Simulation summary

Task: estimate the PET-MAD-S 1.6 (machine-learned potential) result for NbWSe2S2 [Pm] (remark: doubtful: it includes the strain energy of another functional's geometry).
Answer: energy of mixing from NbWS4 and NbWSe4 in the Pm structure -7.218 meV/atom

Task: estimate the DFT-LDA result for NbWSeS3 [Cm] (remark: doubtful: it includes the strain energy of another functional's geometry).
Answer: energy of mixing from NbWS4 and NbWSe4 in the Pm structure -1.972 meV/atom

Q: What does PBE+D3(BJ) give for NbWSe3S [Cm]?
A: The energy of mixing from NbWS4 and NbWSe4 in the Pm structure is 6.337 meV/atom.